In experiments on Cu3As (phase not stated), the formation enthalpy is -2.8 kcal/mol (298 K). Within DFT (PBEsol), hexagonal Cu₃As (P6₃/mmc, No. 194) is found to have a formation energy of 0.0 eV per atom. Within r2SCAN meta-GGA, a trigonal Mn₂FeRh₃(10-10) slab (P-3m1, No. 164) is found to have a surface energy of 2.3 J/m².